[HSE06 on r2SCAN geometries] a-In-Zn-O (cation ratio In:Zn = 5:1), Zn atom (bonded to 4 O; 3.82 Å from the defect) at an O vacancy holding one H (charge -1; as H on metal; the missing O was bonded to 3 In; nearest metals In at 1.8 Å, In at 2.1 Å, In at 2.4 Å, In at 3.4 Å and In at 3.6 Å) (remark: such values missed their lab check; a learned potential made the glass; it may ionize in a larger cell; metals trap two of the electrons, and in HSE06 such forms are almost never as stable as charge +1): quadrupole coupling C_Q of ⁶⁷Zn = -20.2 MHz
[HSE06 on r2SCAN geometries] amorphous In-Ga-Zn oxide (In:Ga:Zn = 1:1:2), Zn atom (bonded to 4 O; 3.49 Å from the defect) at an O vacancy holding one H (charge +1; as H on metal; the missing O was bonded to 2 In and 2 Zn; nearest metals Zn at 1.7 Å, In at 2.2 Å, In at 2.5 Å, Zn at 2.7 Å and Ga at 3.2 Å) (remark: such values missed their lab check; a learned potential made the glass): quadrupole coupling C_Q of ⁶⁷Zn = -18.4 MHz
[r2SCAN meta-GGA] amorphous Ga-Zn oxide (Ga:Zn = 1:2), Zn atom (bonded to 4 O; to 5 O without the defect; 3.79 Å from the defect) at interstitial H (charge -1; as a hydroxyl; nearest metals Zn at 2.4 Å, Zn at 2.4 Å, Ga at 2.5 Å, Zn at 2.9 Å and Zn at 3.1 Å) (remark: such values missed their lab check; a learned potential made the glass; metals trap two of the electrons, and in HSE06 such forms are almost never as stable as charge +1; includes a lasting rearrangement of the glass): quadrupole coupling C_Q of ⁶⁷Zn = -15.8 MHz, field-gradient asymmetry η = 0.21
[r2SCAN meta-GGA] a-Ga-Zn-O (cation ratio Ga:Zn = 1:5), Zn atom (bonded to 4 O; 2.29 Å from the defect) at interstitial H (charge +1; as a hydroxyl; nearest metals Zn at 2.3 Å, Zn at 2.3 Å, Zn at 2.4 Å, Zn at 2.6 Å and Zn at 2.9 Å) (remark: such values missed their lab check; a learned potential made the glass): quadrupole coupling C_Q of ⁶⁷Zn = -15.6 MHz, field-gradient asymmetry η = 0.88
[r2SCAN meta-GGA] InGaZnO₄ in a low-density amorphous state at 5.24 g/cm³, Zn atom (neighbours O at 1.90, 1.97 and 1.98 Å; H at 1.72 Å; nearest metal Ga at 3.01 Å; 1.72 Å from the defect) at an O vacancy holding two H (charge 0; as two H on metals; the missing O was bonded to 1 In, 1 Ga and 1 Zn; nearest metals Ga at 1.7 Å, Zn at 2.0 Å, In at 2.6 Å, Zn at 3.0 Å and In at 3.6 Å) (remark: such values missed their lab check; a learned potential made the glass; includes a lasting rearrangement of the glass): quadrupole coupling C_Q of ⁶⁷Zn = -15.3 MHz, field-gradient asymmetry η = 0.45
[HSE06 on r2SCAN geometries] a-In-Zn-O (cation ratio In:Zn = 1:3), Zn atom (bonded to 4 O; to 3 O without the defect; 3.62 Å from the defect) at an O vacancy with one H 2.1 Å away (charge -1; as H on metal; the missing O was bonded to 2 In and 2 Zn; the metals nearest to the vacant site are Zn at 1.7 Å, In at 2.0 Å, Zn at 2.3 Å, In at 2.6 Å and Zn at 2.6 Å) (remark: such values missed their lab check; a learned potential made the glass; it may ionize in a larger cell; metals trap two of the electrons, and in HSE06 such forms are almost never as stable as charge +1): quadrupole coupling C_Q of ⁶⁷Zn = 37.4 MHz
[HSE06 on r2SCAN geometries] amorphous In-Zn oxide (In:Zn = 1:2), Zn atom (bonded to 4 O; 3.40 Å from the defect) at interstitial H (charge -1; as H on metal; nearest metals In at 1.9 Å, Zn at 2.0 Å, In at 2.2 Å, In at 3.2 Å and In at 3.2 Å) (remark: such values missed their lab check; a learned potential made the glass; usually not the lowest form at this charge): quadrupole coupling C_Q of ⁶⁷Zn = 5.1 MHz
[r2SCAN meta-GGA] a-In-Zn-O (cation ratio In:Zn = 1:5), Zn atom (bonded to 4 O; 3.99 Å from the defect) at an O vacancy holding one H (charge +1; as H on metal; the missing O was bonded to 4 Zn; nearest metals Zn at 1.9 Å, Zn at 2.0 Å, Zn at 2.1 Å, Zn at 3.1 Å and Zn at 3.1 Å) (remark: such values missed their lab check; a learned potential made the glass): quadrupole coupling C_Q of ⁶⁷Zn = -15.5 MHz, field-gradient asymmetry η = 0.84
[LAK on r2SCAN geometries] amorphous indium gallium zinc oxide with an atomic ratio of In:Ga:Zn = 3:1:1, Zn atom (bonded to 4 O; 3.06 Å from the defect) at an O vacancy with one H 3.6 Å away (charge -1; as H on metal; the missing O was bonded to 3 In; the metals nearest to the vacant site are Ga at 1.7 Å, In at 1.7 Å, In at 2.3 Å, In at 3.1 Å and In at 3.1 Å) (remark: such values missed their lab check; a learned potential made the glass; it may ionize in a larger cell; metals trap two of the electrons, and in HSE06 such forms are almost never as stable as charge +1): quadrupole coupling C_Q of ⁶⁷Zn = 17.5 MHz
[LAK on r2SCAN geometries] a-Ga-Zn-O (cation ratio Ga:Zn = 1:1), Zn atom (bonded to 4 O at 1.90 to 2.16 Å), defect-free quenched configuration #5 (remark: such values missed their lab check; a learned potential made the glass): quadrupole coupling C_Q of ⁶⁷Zn = 30.9 MHz
[LAK on r2SCAN geometries] amorphous indium gallium zinc oxide with an atomic ratio of In:Ga:Zn = 2:1:3, Zn atom (bonded to 4 O; to 5 O without the defect; 2.35 Å from the defect) at an O vacancy holding one H (charge -1; as H on metal; the missing O was bonded to 3 In and 1 Zn; nearest metals In at 2.0 Å, In at 2.1 Å, Zn at 2.4 Å, Zn at 3.2 Å and Zn at 3.2 Å) (remark: such values missed their lab check; a learned potential made the glass; it may ionize in a larger cell; metals trap two of the electrons, and in HSE06 such forms are almost never as stable as charge +1; includes a lasting rearrangement of the glass): quadrupole coupling C_Q of ⁶⁷Zn = 18.7 MHz
[HSE06 on r2SCAN geometries] amorphous In-Ga-Zn oxide (In:Ga:Zn = 1:2:1), Zn atom (bonded to 4 O; 2.76 Å from the defect) at an O vacancy holding one H (charge +1; as H on metal; the missing O was bonded to 1 In and 2 Ga; nearest metals Ga at 1.9 Å, In at 2.1 Å, Ga at 2.4 Å, Zn at 2.8 Å and In at 3.6 Å) (remark: such values missed their lab check; a learned potential made the glass): quadrupole coupling C_Q of ⁶⁷Zn = 14.5 MHz